DFT results

Q: What does DFT-r2SCAN give for orthorhombic Ba (barium) (Cmcm)?
A: The density ρ is 3.535 g/cm^3, the mean NN distance is 4.082 angstrom, the unit-cell parameter a is 4.082 angstrom, the b is 14.57 angstrom, the cell length c is 4.337 angstrom and the Ba-site bond length averaged over the 8 nearest neighbours is 4.343 angstrom.
Measurements on Ba (bcc, Im-3m) find a density of 3.59 g/cm³ (293 K, X-ray diffraction).

Q: What does DFT-r2SCAN give for monoclinic Lu7InO12 (Pm)?
A: The density ρ is 10.62 g/cm^3, the mean NN distance is 2.206 angstrom, the unit-cell parameter a is 5.840 angstrom, the b is 3.221 angstrom, the cell length c is 12.73 angstrom and the β (conventional cell) is 90.70 deg.

Q: What does DFT-r2SCAN give for orthorhombic MgIn2Ru3Ir3Sn3 (Imm2)?
A: The density ρ is 12.70 g/cm^3, the mean NN distance is 2.740 angstrom, the unit-cell parameter a is 4.507 angstrom, the b is 13.54 angstrom, the cell length c is 6.386 angstrom and the mean Mg–neighbor distance (8 nearest neighbors) is 2.772 angstrom.

Task: estimate the DFT-r2SCAN result for rhombohedral Cu3SbTe3S (R3m).
Answer: density ρ 5.877 g/cm^3, mean NN distance 2.430 angstrom, unit-cell parameter a 8.319 angstrom, cell length c 10.29 angstrom, mean S–neighbor distance (4 nearest neighbors) 2.361 angstrom and mean Te–neighbor distance (4 nearest neighbors) 2.635 angstrom

Task: estimate the DFT-r2SCAN result for monoclinic Y6Pt3Al2Ga (C2).
Answer: density ρ 7.407 g/cm^3, mean NN distance 2.831 angstrom, unit-cell parameter a 9.570 angstrom, b 10.99 angstrom, cell length c 5.831 angstrom and β (conventional cell) 114.8 deg

Q: What does DFT-r2SCAN give for trigonal MgYAu2Ga2 (P-3m1)?
A: The density ρ is 9.277 g/cm^3, the mean NN distance is 2.723 angstrom, the unit-cell parameter a is 4.420 angstrom, the cell length c is 6.842 angstrom and the Au-site bond length averaged over the 7 nearest neighbours is 2.792 angstrom.

Task: estimate the DFT-r2SCAN result for monoclinic Ba4Mg3ZnAl2 (Cm).
Answer: density ρ 3.631 g/cm^3, mean NN distance 3.117 angstrom, unit-cell parameter a 7.861 angstrom, b 11.25 angstrom, cell length c 7.854 angstrom and β (conventional cell) 102.4 deg

Q: What does DFT-r2SCAN give for monoclinic CuHg2TlTe4 (Cm)?
A: The density ρ is 7.331 g/cm^3, the mean NN distance is 2.723 angstrom, the unit-cell parameter a is 16.86 angstrom, the b is 4.540 angstrom, the cell length c is 7.875 angstrom and the β (conventional cell) is 117.6 deg.

Q: What does DFT-r2SCAN give for monoclinic Bi4As2TeSe3 (Cm)?
A: The density ρ is 7.481 g/cm^3, the mean NN distance is 2.699 angstrom, the unit-cell parameter a is 11.57 angstrom, the b is 4.191 angstrom, the cell length c is 13.43 angstrom and the β (conventional cell) is 112.9 deg.

Q: What does DFT-r2SCAN give for Ga6NP4As (P3m1)?
A: The density ρ is 4.562 g/cm^3, the mean NN distance is 2.268 angstrom, the unit-cell parameter a is 3.785 angstrom, the cell length c is 18.51 angstrom and the mean first-shell distance at the Ga site is 2.316 angstrom.

Task: estimate the r2SCAN+rVV10 result for monoclinic VTi2Se4Te2 (C2/m).
Answer: density ρ 5.660 g/cm^3, mean NN distance 2.563 angstrom, unit-cell parameter a 6.197 angstrom, b 10.72 angstrom, cell length c 6.343 angstrom and β (conventional cell) 91.31 deg

Q: What does DFT-r2SCAN give for orthorhombic Ta4CuNi2 (Cmmm)?
A: The density ρ is 14.56 g/cm^3, the mean NN distance is 2.552 angstrom, the unit-cell parameter a is 4.891 angstrom, the b is 8.438 angstrom, the cell length c is 5.001 angstrom and the mean Cu–neighbor distance (4 nearest neighbors) is 2.438 angstrom.

Q: What does DFT-HSE06 give for orthorhombic LaY3Se6 (Fdd2)?
A: The density ρ is 4.806 g/cm^3, the mean NN distance is 2.856 angstrom, the unit-cell parameter a is 8.270 angstrom, the b is 11.65 angstrom, the cell length c is 25.23 angstrom and the mean La–neighbor distance (6 nearest neighbors) is 2.983 angstrom.

Task: estimate the DFT-r2SCAN result for Sc6TaVO2 (Fm-3m).
Answer: density ρ 5.106 g/cm^3, mean NN distance 2.397 angstrom, unit-cell parameter a 8.855 angstrom and V-site bond length averaged over the 12 nearest neighbours 3.131 angstrom

Q: What does DFT-r2SCAN give for CaHAs (Pnma)?
A: The density ρ is 3.362 g/cm^3, the mean NN distance is 1.897 angstrom, the unit-cell parameter a is 8.176 angstrom, the b is 4.559 angstrom, the cell length c is 6.149 angstrom and the mean first-shell distance at the As site is 1.537 angstrom.

Task: estimate the DFT-PBEsol result for tetragonal RhPtRuAl3 (P4mm).
Answer: density ρ 9.861 g/cm^3, mean NN distance 2.564 angstrom, unit-cell parameter a 3.026 angstrom, cell length c 8.825 angstrom and Ru-site bond length averaged over the 8 nearest neighbours 2.551 angstrom

Task: estimate the DFT-r2SCAN result for orthorhombic BaCu2InS4 (I222).
Answer: density ρ 4.725 g/cm^3, mean NN distance 2.498 angstrom, unit-cell parameter a 6.538 angstrom, b 6.544 angstrom, cell length c 8.337 angstrom and Cu-site bond length averaged over the 2 nearest neighbours 2.399 angstrom

Task: estimate the DFT-r2SCAN result for tetragonal Mg4Au3Ga (P4/mmm).
Answer: density ρ 8.851 g/cm^3 and mean NN distance 2.829 angstrom

Task: estimate the DFT-r2SCAN result for cubic BaCaAuP (F-43m).
Answer: density ρ 6.264 g/cm^3, mean NN distance 3.268 angstrom, unit-cell parameter a 7.547 angstrom and P-site bond length averaged over the 8 nearest neighbours 3.268 angstrom

Q: What does DFT-r2SCAN give for orthorhombic InTe (indium monotelluride) (Immm)?
A: The density ρ is 6.677 g/cm^3, the mean NN distance is 2.895 angstrom, the unit-cell parameter a is 4.462 angstrom, the b is 4.465 angstrom, the cell length c is 12.10 angstrom and the Te-site bond length averaged over the 3 nearest neighbours is 3.075 angstrom.
In experiments on InTe (tetragonal, I4/mcm), the density is 6.29 g/cm³.

Q: What does DFT-r2SCAN give for orthorhombic Mg4SSeTe2 (Amm2)?
A: The density ρ is 3.341 g/cm^3, the mean NN distance is 2.589 angstrom, the unit-cell parameter a is 4.346 angstrom, the b is 8.695 angstrom, the cell length c is 12.19 angstrom and the Mg-site bond length averaged over the 4 nearest neighbours is 2.659 angstrom.

Task: estimate the DFT-r2SCAN result for ZrPdSn (P63mc).
Answer: density ρ 8.618 g/cm^3, mean NN distance 2.740 angstrom, unit-cell parameter a 4.503 angstrom, cell length c 6.942 angstrom and shortest interatomic distance involving Pd 2.704 angstrom
Experiment gives ZrPdSn (AgAsMg type, F-43m) a density of 8.32 g/cm³ (powder, X-ray density).

Q: What does DFT-r2SCAN give for rhombohedral KIrS2 (R-3m)?
A: The density ρ is 5.126 g/cm^3, the mean NN distance is 2.544 angstrom, the unit-cell parameter a is 3.676 angstrom, the cell length c is 24.53 angstrom and the K-site bond length averaged over the 2 nearest neighbours is 2.952 angstrom.

Q: What does DFT-r2SCAN give for hexagonal HfScB4 (P6/mmm) (2 + 2 superlattice)?
A: The density ρ is 7.408 g/cm^3, the mean NN distance is 2.046 angstrom, the unit-cell parameter a is 3.138 angstrom, the cell length c is 14.02 angstrom, the mean Sc–neighbor distance (12 nearest neighbors) is 2.529 angstrom and the mean Hf–neighbor distance (12 nearest neighbors) is 2.512 angstrom.

Q: What does DFT-PBEsol give for CaRhZn5 (P4/mmm)?
A: The density ρ is 6.301 g/cm^3, the mean NN distance is 2.645 angstrom, the unit-cell parameter a is 4.284 angstrom, the cell length c is 6.748 angstrom and the mean first-shell distance at the Zn site is 2.902 angstrom.

Q: What does DFT-r2SCAN give for orthorhombic VGa (Cmmm)?
A: The density ρ is 7.294 g/cm^3, the mean NN distance is 2.632 angstrom, the unit-cell parameter a is 3.722 angstrom, the b is 3.723 angstrom, the cell length c is 3.965 angstrom and the Ga-site bond length averaged over the 12 nearest neighbours is 2.690 angstrom.

Q: What does r2SCAN+D3(BJ) give for triclinic TiGeSn2S4Se4 (P1)?
A: The density ρ is 4.728 g/cm^3, the mean NN distance is 2.442 angstrom, the unit-cell parameter a is 7.015 angstrom, the b is 7.131 angstrom, the cell length c is 7.327 angstrom and the mean Ge–neighbor distance (6 nearest neighbors) is 2.584 angstrom.

Task: estimate the DFT-HSE06 result for Ga2Sb2TeS3Se2 (P1).
Answer: density ρ 4.232 g/cm^3, mean NN distance 2.377 angstrom, unit-cell parameter a 6.520 angstrom, b 7.188 angstrom, cell length c 7.732 angstrom and Sb-site bond length averaged over the 4 nearest neighbours 2.796 angstrom

Q: What does DFT-PBEsol give for tetragonal NaInSi (P4/nmm)?
A: The density ρ is 3.795 g/cm^3, the mean NN distance is 2.870 angstrom, the unit-cell parameter a is 4.424 angstrom, the cell length c is 7.418 angstrom and the In-site bond length averaged over the 4 nearest neighbours is 2.783 angstrom.

Task: estimate the DFT-r2SCAN result for Sc6CuP2 (P-62m).
Answer: density ρ 3.795 g/cm^3, mean NN distance 2.753 angstrom, unit-cell parameter a 7.216 angstrom, cell length c 3.835 angstrom and Cu-site bond length averaged over the 9 nearest neighbours 2.763 angstrom

Task: estimate the DFT-PBEsol result for orthorhombic BaZnAgSnGe (Imm2).
Answer: density ρ 7.101 g/cm^3, mean NN distance 2.832 angstrom, unit-cell parameter a 4.570 angstrom, b 4.600 angstrom, cell length c 11.17 angstrom and Zn-site bond length averaged over the 4 nearest neighbours 2.700 angstrom

Q: What does DFT-r2SCAN give for tetragonal YPd6Si (P4/mmm)?
A: The density ρ is 9.985 g/cm^3, the mean NN distance is 2.708 angstrom, the unit-cell parameter a is 4.039 angstrom, the cell length c is 7.701 angstrom and the Si-site bond length averaged over the 12 nearest neighbours is 2.725 angstrom.